Computed values

gas-phase conversion of IrF6 to Ir(PH2)F5 via protonolysis by PH3 with release of HF
functional: ωB97X-D3(BJ)
transition-state entropy at 298 K and 1 bar (relative to the separated reactants, quartet path, step 2 of 2): -91.1 J/(mol K)
zero-point contribution to the transition-state enthalpy (relative to the separated reactants, quartet path, step 2 of 2): 1.1 kJ/mol

HCHO on Cp-precovered Ru(0001) (1.9 Cp/nm²), slab cell with a surface area of 1.59 nm²
functional: optB88-vdW//rev-vdW-DF2
remark: the same calculation in rev-vdW-DF2 missed its lab check on clean surfaces
energy of adsorption (negative = exothermic): -1.31 eV

α-quartz SiO2 (P3221), Hf on Si's site next to Zr on Si's site, charge -1, spin 1/2, about C1 symmetry, nucleus: Si with 4 O at 1.58 to 1.63 Å, 5.16 Å from the atom with the most spin
functional: r2SCAN on HSE06 geometries
remark: a lower, rearranged state exists; the isotropic part lacks core polarization
Fermi-contact hyperfine coupling a for silicon-29: -12.3 MHz
axial spin-dipolar term b of the ²⁹Si A-tensor (A∥ = a_iso + 2b): -0.79 MHz

diffusion of the pair of substitutional Ti and a vacancy on Ni sites along the Σ9 (221)[1-10] symmetric tilt grain boundary in CsCl-type NiAl
functional: DFT (PBEsol)
remark: not checked against measurements; a path might leave an antisite behind; a lower path may exist
migration barrier E_m, [1-10] direction: 2.34 eV
migration barrier E_m, [11-4] direction: 3.08 eV
lowest activation energy for migration along the boundary minus that in the bulk: -0.39 eV
migration barrier in the easiest direction minus the bulk's, plus the segregation energy: -1.62 eV

wurtzite GaN, gallium-site osmium (OsGa), charge +1, atom: Ga with 4 N at 1.93 to 1.98 Å, 3.2 Å from the defect
functional: PBEsol ΔSCF on r2SCAN geometries
remark: such values missed their lab check, which had only other elements
Ga 2p core-level shift relative to the perfect crystal: 0.37 eV

the reactant complex of the gas-phase ligand exchange Cu(dmap)2 + SiH3N(CH3)2 → Cu(N(CH3)2)(dmap) + SiH3OCH(CH2N(CH3)2)(CH3), doublet; dmap: 1-dimethylamino-2-propoxide
functional: ωB97X-D3(BJ)
d(Si–O) for the bond formed by the reaction: 2.64 Å
Mayer bond order (MBO) of the Si–O bond created during the reaction: 0.12

fluorinated bixbyite In2O3(111) with 3.4 F/nm², ligand transfer F* + Al(CH3)3 → CH3* + AlF(CH3)2, which hands CH3 to a top In atom (originally bonded to 3 O and 3 F; already with 2 CH3 in place of as many F; already 2.7 Å from its original site), 1.78 nm² slab cell
functional: r2SCAN+rVV10
remark: not checked against measurements; other bonds change too
reaction energy from the separated reactants to the separated products: -0.58 eV
final-state energy before desorption, relative to the separated reactants: -3.39 eV
desorption energy of the gaseous reaction product: 2.81 eV

transition state for the gas-phase ligand-exchange reaction ReF6 + SiH2Cl2 → ReClF5 + SiH2ClF, doublet pathway
functional: ωB97X-D3(BJ)
Si-F distance (forming bond): 1.80 Å
Mayer bond order (MBO) of the Si–F bond being formed: 0.59

cubic Sc2O3 (Ia-3), F on O's site, net spin 1 μB at charge 0 and 0 μB at charge -1
functional: HISS
remark: this method missed its lab check
acceptor ionization energy (0/1-): 6.18 eV
(0/1-) defect level below the bottom of the conduction band: 0.47 eV

thermal ALD of MoSi2 on Mo/Si-terminated tetragonal MoSi2(110) from MoH2Cp2, then SiH2I2, doses: 10 Pa for 2 s then 100 Pa for 10 s, with 5 s purges
functional: a mean-field microkinetic model on rev-vdW-DF2 (worse than guessing on published processes)
remark: this model missed its lab check; the precursor already loosens a ligand as it lands; the model has no sink for the precursor's carbon, so any that stays limits growth; no growth of MoSi2, with solid C favoured; that may be false, as this functional puts deposition too far uphill
net GPC (Mo, 200 °C): 0.00 atoms/nm²
net GPC (Si, 200 °C): 0.00 atoms/nm²
net GPC (Mo, 300 °C): 0.00 atoms/nm²
net GPC (Si, 300 °C): 0.00 atoms/nm²
net GPC (Mo, 400 °C): 0.00 atoms/nm²
net GPC (Si, 400 °C): 0.00 atoms/nm²

baddeleyite (O2Zr), zirconium-site niobium adjacent to a vacancy on the oxygen sublattice (NbZr–VO), charge 0, spin 1/2, on the O site with 4 Zr at a mean 2.21 Å, about C1 symmetry, nucleus: Nb with 6 O at 2.04 to 2.26 Å, part of the defect and with the most spin
functional: DD-PBE0 on HSE06 geometries
integrated spin magnetization in the atom's Voronoi volume: 0.775 electrons

reaction TiCpCl3* → TiCpCl2* + Cl* on Si-terminated C54-TiSi2(111) precovered with 5.1 I per nm², slab cell with a surface area of 1.36 nm²
functional: RPBE//rev-vdW-DF2
remark: any barrier to entering the layer is left out
E_TS relative to the gas-phase reactant: 1.21 eV

thallium-doped 4H-SiC (P6_3mc) containing 3.0×10²¹ cm⁻³ of substitutional Tl_C (6.25% of that sublattice), neutral dopant in a periodic supercell, hexagonal site with 4 Si neighbors, undoped r2SCAN lattice parameters, 3m site symmetry, without SOC
functional: TASK on r2SCAN geometries
remark: not checked against measurements; the structure may be peculiar to so small a cell; another form is close in energy, and other methods may prefer it
energy shift upon doping of the lowest component of the split valence band maximum: -0.314 eV
spectral weight of the lowest sublevel of the split valence band edge: 71 %
doping-induced shift of the second-lowest sublevel of the split valence band edge: 4.083 eV
VBM spectral weight (second split component from the bottom): 11 %

near-interface V_O–F complex for SiO2 on polar-face 4H-SiC, 5.0 Å into a-SiO2 from interface 1, SiO2/4H-SiC(0001) (Si face)
functional: r2SCAN meta-GGA
remark: one site in one model; one charge is only metastable; the same calculation in HSE06 missed its lab check
defect level (0/-1) above E_V of 4H-SiC: 2.68 eV

a C dangling bond (backed by three Si) with added F near the interface of Al2O3 on 4H-SiC(0001), 1.0 Å into the 4H-SiC from interface 2, the C face, (000-1), of 4H-SiC against Al2O3
functional: r2SCAN meta-GGA
remark: one site in one model; the site was built around H, so may be tight; a lower structure may be missing; involves a charge that breaks a bond of the interface's own; not checked against measurements
fluorine binding energy referenced to the isolated atom (Fermi energy at the center of the 4H-SiC bandgap, positive if favorable): 5.47 eV

wurtzite OZn (P6_3mc), zinc-site aluminum adjacent to zinc-site tin (AlZn–SnZn), charge +1, Cs symmetry, local vibrational mode: the 5th highest of 7, in a phonon gap
functional: r2SCAN meta-GGA
remark: the structure may be metastable in r2SCAN
mode kinetic energy fraction on the defect Al: 0.20
fractional contribution to the mode kinetic energy from an O atom in the neighbourhood of the defect: 0.14
normalized kinetic energy distribution (KED) weight in the mode for a neighboring O atom 1.79 Å away from the defect's Al: 0.12
normalized kinetic energy distribution (KED) weight in the mode for a neighboring O atom 1.76 Å away from the defect's Al: 0.10
fraction of the mode's kinetic energy on an O atom 1.78 Å from the defect's Al (larger fraction of 2 such atoms): 0.09
fraction of the mode's kinetic energy on an O atom 1.78 Å from the defect's Al (smaller fraction of 2 such atoms): 0.08

hexagonal niobium nitride NbN (P-6m2), carbon diffusing interstitially, in its equilibrium configuration C kicks out a host N atom and occupies its site
functional: r2SCAN+rVV10 on rescaled r2SCAN geometries
remark: not checked against measurements
migration energy E_m within the (001) plane excluding ZPE: 2.13 eV
diffusion barrier in the (001) plane with r2SCAN zero-point correction: 2.06 eV

Li-for-W substitution in amorphous W2C, site-averaged
functional: r2SCAN meta-GGA
remark: not checked against measurements; a learned potential made the glass
E_f of the substitutional defect relative to bulk Li and bulk W: -0.32 eV

amorphous 3:2:1 indium-gallium-zinc oxide, O atom (bonded to 3 In at 2.03 to 2.12 Å), defect-free, melt-quenched sample 6
functional: r2SCAN with semicore states
remark: such values missed their lab check; a learned potential made the glass; the sign means little, as η is near 1
oxygen-17 quadrupolar coupling C_Q: 4.93 MHz

gaseous Ru(CO)2(PH3), name: dicarbonyl(phosphine)ruthenium
functional: binary-encounter-Bethe (BEB) theory on G0W0 levels//ωB97X-D3(BJ)
remark: not checked against measurements
electron collisional ionisation rate coefficient in a Maxwellian plasma with kT_e = 2 eV: 1.6e-15 m³/s
electron collisional ionisation rate coefficient in a Maxwellian plasma with kT_e = 3 eV: 7.9e-15 m³/s
electron collisional ionisation rate coefficient in a Maxwellian plasma with kT_e = 5 eV: 3.6e-14 m³/s
electron collisional ionisation rate coefficient in a Maxwellian plasma with kT_e = 10 eV: 1.5e-13 m³/s

hydroxylated m-HfO2(-111) with 2.3 terminal and 2.3 bridging OH groups per nm², band of the symmetric C-H stretch of CH2 bonded to C and Si (one mode per cell) at the reacting site after the step O-H* + Si(nPr)Cl3 → O-Si(nPr)Cl2* + HCl, 1.3 nm² per periodic cell
functional: rev-vdW-DF2
remark: not checked against measurements; the product may have lower forms
infrared intensity per cell for polarization perpendicular to the surface: 0.0 km/mol

amorphous In-Ga oxide (In:Ga = 3:1), O atom (bonded to 4 In; 2.99 Å from the defect) at an O vacancy (charge +2; the missing O was bonded to 4 In; nearest metals In at 2.2 Å, In at 2.4 Å, In at 2.7 Å, In at 2.7 Å and In at 3.3 Å)
functional: HSE06 on r2SCAN geometries
remark: such values missed their lab check; a learned potential made the glass; includes a lasting rearrangement of the glass
oxygen-17 quadrupolar coupling C_Q: -3.94 MHz

a Ga dangling bond (backed by three N) with added H near the interface of HfO2 on GaN(0001), 0.7 Å into the GaN from interface 1, the Ga face, (0001), of GaN against HfO2
functional: HISS
remark: one site in one model; shallow levels aren't counted; a lower structure may be missing; a form with H as a separate proton is probably lower
charge state stable throughout the band gap of GaN: 0.00 e

gaseous MgMe2, name: dimethylmagnesium
functional: G0W0@ωB97X-D3(BJ)//ωB97X-D3(BJ)
remark: not checked against measurements
E_B of occupied level 2 (numbered from the HOMO, degenerate levels grouped): 10.3 eV
E_B of occupied level 3 (numbered from the HOMO, degenerate levels grouped): 13.2 eV
E_B of occupied level 4 (numbered from the HOMO, degenerate levels grouped): 21.1 eV